Calculated properties

HSE06 on r2SCAN geometries predicts that a Zn atom (bonded to 4 O; 3.40 Å from the defect) at an O vacancy (charge +2; the missing O was bonded to 2 Ga and 1 Zn; nearest metals Ga at 1.9 Å, Zn at 2.0 Å, Ga at 2.7 Å, Ga at 3.3 Å and Zn at 3.4 Å) in a-GaZnO (Ga:Zn = 1:1) (remark: such values missed their lab check; a learned potential made the glass) has a quadrupole coupling C_Q of ⁶⁷Zn of -23.7 MHz.
transition-state theory on RPBE with r2SCAN+rVV10's prefactor predicts that Mn/TaC(100) (single adatom, bare surface) (remark: the same calculation in r2SCAN+rVV10 missed its lab check on barriers) has a rate per path of hopping in the easiest direction (25 °C) of 8.5e+08 s⁻¹, a rate per path of hopping in the easiest direction (100 °C) of 3.3e+09 s⁻¹, a rate per path of hopping in the easiest direction (250 °C) of 1.6e+10 s⁻¹ and a rate per path of hopping in the easiest direction (400 °C) of 3.8e+10 s⁻¹.
r²SCAN predicts that polar orthorhombic ZrO2 (space group Pca2_1) with 6.25% of the cations replaced by La and 6.25% by Ta (film constrained in plane to the (001) net of the polar phase, biaxially strained by -2%, own lowest-energy orientation, alloy modeled by one Zr28La2Ta2O64 SQS) (remark: not checked against measurements) has an energy relative to the polar Pca21 film of -20.4 meV per formula unit.
DD-PBE0 on HSE06 geometries gives a Rh_Zr center in monoclinic ZrO2 (P2_1/c) (charge +2, spin 3/2, about C1 symmetry, nucleus: O with 1 Rh at 1.83 Å and 2 Zr at 2.29 to 2.56 Å, 1.83 Å from the atom with the most spin) (remark: a lower, rearranged state exists) an isotropic ¹⁷O hyperfine coupling a of -14.3 MHz, an axial ¹⁷O hyperfine coupling b (A∥ = a + 2b) of 15.0 MHz, a quadrupole coupling eQVzz/h of ¹⁷O of -2.98 MHz and a net spin on the atom (in its Voronoi cell) of 0.551 electrons.
PBEsol ΔSCF on r2SCAN+rVV10 geometries predicts that a surface Si atom (bonded to 3 O, and to O of the adsorbate; 1.2 Å below the adsorbate-free surface's top heavy atom) beside adsorbed atomic O on α-quartz SiO2(10-10) with 7.6 vicinal silanols per nm² (coverage 0.76 per nm²) (remark: its lab check passed, but had no case like this; at best metastable, as a reacted form is lower; a bond of the surface opens) has a core-level Si 2p3/2 binding energy (from the vacuum level of the adsorbate-free surface, calibrated to one measured line) of 108.51 eV and a core-level Si 2p3/2 binding-energy shift (relative to the substrate's own line) of -0.02 eV.
r2SCAN+rVV10 gives a shorted capacitor of wurtzite Al0.67Sc0.33N (0001) on Pt(111) and under W-ended WN(0001) (8 cation planes thick, ordered alloy with zigzag chains of the rarer cation, fcc Pt and NiAs-type WN strained to fit the film, abrupt single-domain model, polarized away from the top interface, at the interface that the polarization points away from) (remark: not checked against measurements) a distance from the film's outermost cations to the electrode's first plane of 2.46 Å, a buckling of the electrode's first plane of 0.08 Å, a Bader charge of the nearer half of the electrode of 3.64 e/nm², a mean Bader charge of the film's outermost N of -1.99 e and a greatest height of the film's N beyond its outermost cations of 0.86 Å.
HISS gives the Cl_O defect in melt-quenched amorphous InGaZnO4 (quench rate: 3 K/ps) (O site coordinated by two Zn (2.02, 2.10 Å) and two In (2.07, 2.12 Å) in the pristine host) (remark: a learned potential made the glass; not checked against measurements; one site in one model; includes a lasting rearrangement of the glass) a Fermi level, counted upwards from the conduction band minimum, at which the ion takes two electrons and parts into a neutral O vacancy and a distant ion (charge +1) of 0.14 eV.
ωB97X-D3(BJ) gives gaseous Te(NH2)(NEt2)⁺ (doublet, cation of: amido(diethylamido)tellurium) (remark: the ion is at best metastable) a Hirshfeld charge on the Te atom of 0.56 e, a Hirshfeld charge on the amido ligand of 0.05 e, a Hirshfeld charge on the diethylamido ligand of 0.39 e, a Hirshfeld spin population on the Te atom of 0.40, a Hirshfeld spin population on the amido ligand of 0.02 and a Hirshfeld spin population on the diethylamido ligand of 0.58.
r2SCAN+rVV10 gives Sr-doped monoclinic HfO2 (P21/c) with 3.12% of cation sites doped, charge-compensating O vacancies on 1.56% of O sites and uncompensated O vacancies on a further 1.56% (fully relaxed, single Hf31SrO62 SQS) (remark: not checked against measurements) a Hill bulk modulus of 178 GPa and a Hill shear modulus of 98 GPa.
r²SCAN gives F-doped Σ7 (321)[-111] symmetric tilt grain boundary in fcc Cu (Γ = 1/0.96 atoms/nm²) (remark: not checked against measurements) a free-surface segregation energy from a substitutional site in bulk Cu (negative if bound) (solute left where the cleavage finds it) of -2.68 eV.
TASK on r2SCAN geometries gives antimony-doped ZnTe (F-43m) with a dopant concentration of 2.8×10²⁰ atoms/cm³ (1.56% of the tellurium replaced) (periodically arranged neutral impurities, cell dimensions from r2SCAN+rVV10 for the undoped crystal, no spin-orbit interaction) (remark: not checked against measurements; its carriers are neither clearly free nor bound) a band velocity relative to the undoped band's (corrected for the array's band folding, valence band, at the level that one hole per dopant would reach) of 0.84, a spectral weight kept by the unfolded band (valence band, at the level that one hole per dopant would reach) of 67 %, a share of the band on Sb (valence band, at the level that one hole per dopant would reach) of 14 % and a share of the band on the replaced atom before doping (valence band, at the level that one hole per dopant would reach) of 1.3 %.
r2SCAN on PBEsol geometries predicts that randomly distributed substitutional Mo on Al sites in Al2 Cu1 (I4/mcm) (defect-to-lattice-site ratio 2.9:100, corresponding to 4% of the aluminum positions) has a density of states at the Fermi level of 0.34 states/(eV atom).
r²SCAN predicts that Si on Ga's site next to Si on Ga's site in zinc-blende GaP (F-43m) (charge +1, C2v symmetry, atom: the other of the defect's two Si, with 4 P as neighbours) (remark: a nearby empty level may soften the modes too much) has a single-atom (Einstein) wavenumber (stiffest axis, with all other atoms held) of 358 cm-1, a single-atom (Einstein) wavenumber (middle axis, with all other atoms held) of 350 cm-1 and a single-atom (Einstein) wavenumber (softest axis, with all other atoms held) of 302 cm-1.
RPBE//r2SCAN+rVV10 gives the reaction Zr* + 4 F* + 3 H(Me2amd)(g) → Zr vacancy + ZrF(Me2amd)3(g) + 3 HF(g) (Me2amd = N,N'-dimethylacetamidinate) at a top Zr atom (originally bonded to 6 F) on β-ZrF4 (-111) facet (cell area 1.80 nm²) (remark: r2SCAN+rVV10 missed its lab check on which materials etch) an overall reaction energy per atom removed of 3.13 eV.
r2SCAN+rVV10 gives a surface O atom (bonded to H and 3 Al; donating an H bond to O; 0.1 Å above the adsorbate-free surface's top heavy atom) beside reacted acetic acid (split into C2H3O2 (on Al) and H (on O)) on bare (1-102) surface of α-Al2O3 (areal coverage of 0.82 per square nanometer) (remark: other products may be lower) a bond length O-H of 0.97 Å, a shortest bond length O-Al of 1.84 Å, a longest bond length O-Al of 2.13 Å and a hydrogen-bond length from H to its acceptor (donated to O) of 2.07 Å.
B3LYP-D4/C-PCM gives the first transition state in the aqueous cleavage of the Si-O bond of Si(CH3)(OH)2-OSiH3 (a cluster model of a low-k organosilicate) by HF (no further explicit waters, etchant at 1 mol/L, associative path; at this point: Si-F forms and H transfer) a Si-O distance (bond to the leaving group) of 1.650 Å, a magnitude of the imaginary frequency of 302 cm-1, a Si-F distance (forming bond) of 2.223 Å and an angle between the forming bond and the bond to the leaving group of 162 degrees.
RPBE on rescaled r2SCAN geometries gives a freestanding [111]-oriented nanowire, 0.87 nm in diameter, of Os1 Si1 (Pm-3m) (24-atom Os12Si12 repeat unit) a density of states at the Fermi level of 0.940 states/(eV atom).
r2SCAN+rVV10 predicts that the removal of one surface atom as RuI4(g) on Ru(0001) slab, initially bare, with I surface coverage of 11.9 atoms per square nanometre (cell area 0.76 nm²) (remark: not checked against measurements; a rebuilt layer, which a real surface needn't reach; an upper bound) has a removal energy (at the easiest site found, with any ligands taken from the surface) of 0.83 eV.
PW6B95-D3(BJ)//ωB97X-D3(BJ) predicts that the initial complex formed by MoF5 and SiHCl3 en route to Mo(SiCl3)F4 and HF via gas-phase silylation (doublet state) (remark: not checked against measurements) has an enthalpy at 298 K relative to the separated reactants of -25.2 kJ/mol.
RPBE predicts that Mn substituting for Ni at the coincidence interface of Si-terminated NiSi2(111) with O-terminated α-quartz SiO2(0001) (0.88 nm² of interface per solute atom, surface cell ratio 7:4, relative rotation 19.1°, residual SiO2 strain 2.4% / 2.4%) (remark: the same calculation in r2SCAN missed its lab check; an idealized interface, with no sites tried inside the SiO2; the partner has distorted; the conductor would break within itself first; the bare oxygen-rich face may have a lower form) has a Rice-Wang change in the work of separation per solute atom (negative if embrittling) (solute on the NiSi2 fracture surface) of -0.02 eV.
LAK on r2SCAN geometries predicts that an O atom (bonded to 1 In and 2 Ga; 3.88 Å from the defect) at an O vacancy (charge +2; the missing O was bonded to 1 In and 2 Ga; nearest metals Ga at 2.1 Å, Ga at 2.2 Å, In at 2.8 Å, In at 3.4 Å and In at 3.5 Å) in amorphous In-Ga-Zn oxide (In:Ga:Zn = 3:1:1) (remark: such values missed their lab check; a learned potential made the glass) has a quadrupole coupling C_Q of ¹⁷O of 4.13 MHz.
a mean-field microkinetic model on r2SCAN+rVV10//rev-vdW-DF2 (worse than guessing on published processes) gives three-reactant thermal ALD of platinum on the Pt(111) facet, with a PtF6 dose, then a NH3 dose, then a H2 dose (doses: 10 Pa for 2 s then 100 Pa for 10 s then 100 Pa for 10 s, with 5 s purges) (remark: this model missed its lab check; saturation is unsure, as dense layers rebuild the surface; no growth of Pt; that may be false, as this functional puts deposition too far uphill) a net Pt growth per cycle (300 °C) of 0.00 atoms/nm².
r2SCAN+rVV10 gives the etch step (*Si)2(*SiH)SiH + H2O2(g) → (*Si)2SiH(OH) + *SiH(OH) (H2O2 breaking the Si-Si dimer bond; biaxially strained by -2%) on Si(100)-(2×1), with one H on each dimer atom (1.14 nm² cell) a length of the new Si-O bond in the product (shorter of two) of 1.63 Å and a length of the new Si-O bond in the product (longer of two) of 1.68 Å.
r2SCAN with HSE06 band edges gives a Ge_Zr center in zircon (ZrSiO4) (atoms exchanged with reservoirs of the pure elements) (remark: not checked against measurements) a formation energy with Fermi level in mid gap of 8.93 eV and a most stable charge with Fermi level in mid gap of 0.00 e.
r²SCAN predicts that Pd on N's site in MoN (Pnma) (rich limits set by the pure elements or spontaneous vacancies, ignoring other compounds) (remark: not checked against measurements; the perfect host can distort, which makes this less sure) has a solution energy (Mo-rich, Pd from bulk Pd) of 5.12 eV and a solution energy (N-rich, Pd from bulk Pd) of 6.14 eV.
rev-vdW-DF2 gives the reaction H2O2* → OOH* + H* on Rh(111) precovered with 1.9 (EtCp) per nm² (1.57 nm² cell) (remark: this method missed its lab check on clean surfaces' barriers; a reactant or product has no intact minimum; the clean surface's cell may differ in width; the clean surface's value is doubtful) an energy of the transition state less that on the clean surface, both relative to the gas of 0.04 eV.
HISS gives O vacancy with added N near the amorphous Al2O3/amorphous InGaZnO4 interface (6.6 Å from interface 2 on the amorphous InGaZnO4 side) (remark: one site in one model; the defect moves or rebonds away from this site; includes a wider rearrangement of the stack; an unsure charge correction; the same calculation in HSE06 missed its lab check) a transition level above valence band of amorphous InGaZnO4 (+5/-1) of 2.51 eV.
r²SCAN predicts that a Ga atom (bonded to 6 O; 3.11 Å from the defect) at interstitial H (charge -1; as H on metal; nearest metals Ga at 1.8 Å, In at 1.9 Å, Ga at 2.5 Å, Ga at 2.9 Å and Ga at 3.1 Å) in a-InGaO (In:Ga = 2:1) (remark: not checked against measurements; a learned potential made the glass; usually not the lowest form at this charge; without the cell's charged background, about 0.2 eV higher per unit of positive charge; with the core hole its sign may differ) has an initial-state Ga 1s binding-energy shift (relative to its element's mean in the defect-free film) of -0.11 eV and an initial-state Ga 1s binding-energy shift (relative to the same atom without the defect) of -0.22 eV.
HSE06 ΔSCF on r2SCAN geometries gives an In atom (neighbours O at 2.06, 2.11, 2.13, 2.15 and 2.22 Å; nearest metal Ga at 2.99 Å) in amorphous In-Ga oxide (In:Ga = 1:2) (defect-free, quenched sample 5) (remark: not checked against measurements; a learned potential made the glass) a core-level In 3d binding-energy shift (relative to its element's mean in the defect-free film) of 0.25 eV.
harmonic transition-state theory on optB88-vdW//rev-vdW-DF2 predicts that the decomposition of *IrCl(CO)3 to *IrCl(CO)2 and *CO on CH3-modified Ir(111) (CH3 coverage 5.8 nm⁻²) (A = 1.03 nm²) (remark: the same calculation in rev-vdW-DF2 missed its lab check on clean surfaces' barriers; an adsorbed state may be short-lived; the saddle has no imaginary mode on a rigid slab; the layer rearranges into a higher form than its reference, and a lower one may exist; may be too fast, as any rise to the separated fragments isn't counted) has a log10 of the forward rate constant in s⁻¹ (200 °C) of 9.3, a log10 of the forward rate constant in s⁻¹ (300 °C) of 10.0 and a log10 of the forward rate constant in s⁻¹ (400 °C) of 10.4.
transition-state theory with Eckart tunneling on PW6B95-D3(BJ)//ωB97X-D3(BJ) gives the gas-phase ligand-exchange reaction SiH3OCH3 + AlH3 → SiH4 + AlH2(CH3O) (remark: not checked against measurements; overstated, as the saddle lies below the reactants) a log10 of the rate constant in cm³ molecule⁻¹ s⁻¹ (100 °C, high-pressure limit) of -9.3, a log10 of the rate constant in cm³ molecule⁻¹ s⁻¹ (200 °C, high-pressure limit) of -9.3, a log10 of the rate constant in cm³ molecule⁻¹ s⁻¹ (300 °C, high-pressure limit) of -9.5 and a log10 of the rate constant in cm³ molecule⁻¹ s⁻¹ (400 °C, high-pressure limit) of -9.9.
DD-r2SCAN predicts that Ir on Ga's site in CuAu-I ordered InGaAs2 (P-4m2) (an ordered alloy, in its lowest form at each charge) (remark: not checked against measurements) has a lowest principal value of the elastic dipole (positive if it expands the crystal) (charge +1, Fermi level at the valence band top) of -4.2 eV, a middle principal value of the elastic dipole (positive if it expands the crystal) (charge +1, Fermi level at the valence band top) of -2.3 eV and a highest principal value of the elastic dipole (positive if it expands the crystal) (charge +1, Fermi level at the valence band top) of 3.7 eV.